DFT results

We ran AM05 on C1 Ge7 (P3m1) and found that its DOS within ~0.2 eV of EF is 0.089 states/eV per atom.
We ran DFT (r2SCAN) on Ag5 In1 Sr1 (I4̄m2) and found that its DOS within ~0.2 eV of EF is 0.355 states/eV per atom.
We ran WC on O1 S1 Sb1 (I4/mmm) and found that its DOS within ~0.2 eV of EF is 0.103 states/eV per atom.
We ran DFT (LDA) on Mn1 Pt5 (Cmmm) and found that its DOS within ~0.2 eV of EF is 1.148 states/eV per atom, its electron spin polarization in an energy window around EF is 24.26 % and its maximum site-projected spin moment is 3.576 μB.
We ran DFT-PBEsol on C2 Mo1 V2 (R3̄m) and found that its DOS within ~0.2 eV of EF is 0.755 states/eV per atom, its Voigt–Reuss–Hill shear modulus is 138.6 GPa, its Young's modulus (Voigt–Reuss–Hill average) is 352.6 GPa, its C11 is 489.6 GPa, its C12 is 128.2 GPa and its C13 is 162.1 GPa.
We ran HSE12 on In1 Ni2 Pd1 Sb1 (P3m1) (at 10 GPa) and found that its DOS within ~0.2 eV of EF is 0.320 states/eV per atom.
We ran DFT (r2SCAN) on Ba1 Cu3 Rh2 (P6/mmm) (on the lattice of BaRh2Zn3) and found that its DOS within ~0.2 eV of EF is 0.927 states/eV per atom.
When Cd1 Nb1 Pd2 (P4/mmm) is calculated with DFT-PBEsol, the DOS within ~0.2 eV of EF is 0.490 states/eV per atom, the average Fermi velocity is 5.409 10⁵ m/s, the Voigt–Reuss–Hill shear modulus is 67.86 GPa, the Young's modulus (Voigt–Reuss–Hill average) is 179.5 GPa, the C11 is 286.5 GPa and the C12 is 88.68 GPa.
When C1 V1 Zr1 (Cmmm) (on the lattice of TiVC) is calculated with AM05, the DOS within ~0.2 eV of EF is 0.542 states/eV per atom.
When Al1 Nb1 V1 (Imma) is calculated with hybrid DFT (HSE06), the DOS within ~0.2 eV of EF is 0.602 states/eV per atom.
When Y3InN (Pm-3m) (on the lattice of Sc3InN) is calculated with hybrid DFT (HSE06), the DOS within ~0.2 eV of EF is 0.262 states/eV per atom.
We ran v2-sregTM on Ba1 Hf1 Sb2 (R3̄m) and found that its DOS within ~0.2 eV of EF is 0.214 states/eV per atom and its average Fermi velocity is 5.577 10⁵ m/s.